First-principles data

aqueous conversion of [RuO2F3(H2O)]⁻ (distorted octahedral, triplet) to [RuO2F3]⁻ (trigonal bipyramidal, singlet), balanced with H2O(l) | ωB97M-V/SMD//B3LYP-D4 with no outer waters (remark: not checked against measurements) | standard Gibbs energy change at 25 °C 6.6 kJ/mol
vapor-phase SiH4 addition to WO2Cl2 producing W(SiH3O)(OH)Cl2 | ωB97X-D3(BJ) | H-Si distance (broken bond, in the product) 4.93 Å | H-Si Mayer bond order (broken bond, in the product) 0.00 | H-O distance (new bond in the product) 0.97 Å | H-O Mayer bond order (new bond in the product) 0.93 | Si-O distance (new bond in the product) 1.66 Å | Si-O Mayer bond order (new bond in the product) 1.01
unrelaxed (coherent) Si0.75Ge0.25(001)-(2×1) layer with the in-plane lattice of Si, −1.0% strain, H-terminated surface, reaction H* + H* → H2(g) (recombinative desorption) at the two atoms of one dimer (Si-H and Si-H), surface cell area 2.36 nm² | RPBE//r2SCAN+rVV10 (remark: not checked against measurements; one random arrangement of the alloy) | reaction energy (to the separated products) 1.79 eV | reaction energy (to the adsorbed products, before desorption) 1.80 eV | desorption energy of the gaseous product -0.01 eV
one Ti atom on free-standing monolayer 1T-PtSe2 with one Pt vacancy, where it lands from above, in a periodic sheet of 47 atoms | HSE06+rVV10 on r2SCAN+rVV10 geometries | highest filled level relative to the vacuum (on the atom's side) -6.03 eV | lowest empty level relative to the vacuum (on the atom's side) -4.34 eV